Task: estimate the DD-PBE0 on r2SCAN geometries result for an Cu atom inserted into amorphous ZrO<sub>2</sub> (charge +1, Fermi level at mid-gap, mean over cells' lowest sites) (remark: not checked against measurements; a learned potential made the glass).
Answer: solution energy relative to a free Cu atom -3.06 eV

Task: estimate the RPBE on r2SCAN geometries result for Li on the Ni site in orthorhombic NiSi (space group Pnma) (rich limits set by the pure elements or spontaneous vacancies, ignoring other compounds) (remark: not checked against measurements).
Answer: dissolution energy of Li from bulk Li (Ni-rich) 1.60 eV and dissolution energy of Li from bulk Li (Si-rich) 0.68 eV